DFT results

compound, symmetry, system, theory, result
Tl2H4AsPO8, C2, on the lattice of Cs2H4AsPO8, GGA-PBEsol, directionally averaged hole effective mass (harmonic mean) 3.484 m₀
K2SrCdSb2, P-4m2, -, GGA-PBEsol, electron effective mass 0.10 m₀